amorphous oxide with a metal composition of In:Ga:Zn = 3:2:1, O atom (neighbours Ga at 1.85 Å (which has 5 O), In at 2.16 Å (6 O), In at 2.23 Å (6 O)), defect-free, quenched sample 3, 1 eV broadening, energy scale calibrated to ZnO's measured peak | r2SCAN with a full core hole (remark: such values missed their lab check; a learned potential made the glass) | energy position of peak 5 of 5 in the O K-edge X-ray absorption near-edge structure: 545.6 eV
amorphous InZnO_x (In/Zn = 1/2), O atom (neighbours Zn at 1.98 Å (which has 4 O), Zn at 1.99 Å (4 O), Zn at 2.00 Å (4 O), In at 2.08 Å (5 O); 2.38 Å from the defect) at an O vacancy (charge +2; the missing O was bonded to 2 In and 2 Zn; nearest metals In at 2.4 Å, Zn at 2.5 Å, Zn at 2.7 Å, In at 2.8 Å and Zn at 2.9 Å), 1 eV broadening, energy scale calibrated to ZnO's measured peak | r2SCAN with a full core hole (remark: such values missed their lab check; a learned potential made the glass; includes a lasting rearrangement of the glass) | energy position of peak 5 of 5 in the O K-edge X-ray absorption near-edge structure: 547.3 eV
amorphous In-Ga oxide (In:Ga = 1:2), O atom (neighbours In at 2.08 Å (which has 5 O), In at 2.09 Å (5 O), In at 2.15 Å (5 O)), defect-free, quenched sample 3, 1 eV broadening, energy scale calibrated to ZnO's measured peak | r2SCAN with half a core hole (remark: such values missed their lab check; a learned potential made the glass) | energy position of peak 5 of 5 in the O K-edge X-ray absorption near-edge structure: 543.8 eV
amorphous oxide with a metal composition of In:Ga:Zn = 2:1:3, O atom (neighbours Ga at 1.82 Å (which has 5 O), In at 2.09 Å (5 O), In at 2.17 Å (5 O)), defect-free, quenched sample 2, 1 eV broadening, energy scale calibrated to ZnO's measured peak | LAK with a full core hole on r2SCAN geometries (remark: such values missed their lab check; a learned potential made the glass) | energy position of peak 5 of 5 in the O K-edge X-ray absorption near-edge structure: 544.3 eV